Simulation summary

formula & space group & system & theory & result \\
\hline
AcCuF6 & C2/m & pressure: 5 GPa & r2SCAN & maximum zone-centre phonon frequency ω_max of the modelled cell 607.7 cm^-1; maximum spin magnetic moment on a single atom 1.233 Bohr magnetons \\
Pt2Pd3Li & P4/mmm & - & SevenNet-0 (machine-learned potential) & maximum zone-centre phonon frequency ω_max of the modelled cell 438.9 cm^-1 \\
BaAlGaB2O7 & R3 & - & SevenNet-0+D3(BJ) (machine-learned potential) & maximum zone-centre phonon frequency ω_max of the modelled cell 1261 cm^-1 \\
Al2Sn4O11 & P-1 & - & HSE06+D3(BJ) & maximum zone-centre phonon frequency ω_max of the modelled cell 1039 cm^-1 \\
MgCdCuInSe4 & Cm & - & r2SCAN & maximum zone-centre phonon frequency ω_max of the modelled cell 307.8 cm^-1; Mg2CuInSe4–Cd2CuInSe4 mixing energy (Cm endmembers as reference) 0.119 meV atom⁻¹ \\
Ca2Pt3Au3Al4 & Cmmm & - & HSE06 & maximum zone-centre phonon frequency ω_max of the modelled cell 383.1 cm^-1 \\
iron monogermanide & Pm-3m & - & MACE-MPA-0 (machine-learned potential) & maximum zone-centre phonon frequency ω_max of the modelled cell 269.9 cm^-1 \\
wurtzite MgS & P63mc & - & PBEsol & maximum zone-centre phonon frequency ω_max of the modelled cell 346.9 cm^-1 \\